First-principles data

crystal  symmetry  case  theory  remark  result
tetragonal GaTiSbO6  No. 102  -  r2SCAN  -  electron Fröhlich coupling constant 2.29; electron-polaron binding energy Eb 197 meV; effective mass of the electron polaron 1.8 m0; hole Fröhlich parameter αh 2.58; hole polaron binding energy 224 meV; polaron-renormalized hole effective mass 2.6 m0
monoclinic Mn2VSbO6  No. 14  -  r2SCAN+U  -  average second-order on-site IFC of Mn atoms 131 N/m; average second-order on-site IFC of V atoms 288 N/m; average second-order on-site IFC of Sb atoms 567 N/m; average second-order on-site IFC of O atoms 203 N/m
monoclinic BaMnB2O5  No. 14  at 600 K  r2SCAN+U  -  wavenumber below which modes carry 50% of the heat in a polycrystal with 100 nm grains 50 cm^-1; wavenumber below which modes carry 90% of the heat in a polycrystal with 100 nm grains 155 cm^-1
CdZnSe2  P-4m2  electrons  HSE06 with spin–orbit coupling  -  Seebeck coefficient at 900 K and a carrier concentration of 1e+18 cm⁻³ -375 μV/K; Seebeck coefficient at 900 K and a carrier concentration of 1e+19 cm⁻³ -189 μV/K; Seebeck coefficient at 900 K and a carrier concentration of 1e+20 cm⁻³ -64 μV/K
Cr2VO5  I41/amd  -  r2SCAN+U  -  phonon contribution to the Helmholtz free energy (T = 50 K) 76 meV/atom; phonon contribution to the Helmholtz free energy (T = 100 K) 75 meV/atom; phonon contribution to the Helmholtz free energy (T = 200 K) 68 meV/atom; phonon contribution to the Helmholtz free energy (T = 298 K) 55 meV/atom; phonon contribution to the Helmholtz free energy (T = 600 K) -19 meV/atom; phonon contribution to the Helmholtz free energy (T = 1000 K) -173 meV/atom
tetragonal Ca4GeS5  No. 79  -  r2SCAN  signs depend on the cell's orientation  linear electro-optic coefficient r33 -8.50 pm/V; linear electro-optic coefficient r51 -7.99 pm/V; linear electro-optic coefficient r41 1.35 pm/V; linear electro-optic coefficient r13 -1.19 pm/V
CuAu-ordered copper aluminum diselenide  -  positive charge carriers (holes)  r2SCAN with spin–orbit coupling  -  Seebeck coefficient at 600 K and a carrier concentration of 1e+18 cm⁻³ 640 μV/K; Seebeck coefficient at 600 K and a carrier concentration of 1e+19 cm⁻³ 444 μV/K; Seebeck coefficient at 600 K and a carrier concentration of 1e+20 cm⁻³ 258 μV/K; Seebeck coefficient at 600 K and a carrier concentration of 1e+21 cm⁻³ 112 μV/K
monoclinic CaScAlSiO6  No. 14  -  r2SCAN  -  u_rms(Ca) along a at 298 K 0.082 Å; root-mean-square displacement of calcium atoms along b at 298 K 0.076 Å; 298 K rms displacement ⟨u_c²⟩^(1/2) of calcium atoms 0.089 Å; u_rms(Sc) along a at 298 K 0.063 Å; root-mean-square displacement of scandium atoms along b at 298 K 0.064 Å; 298 K rms displacement ⟨u_c²⟩^(1/2) of scandium atoms 0.067 Å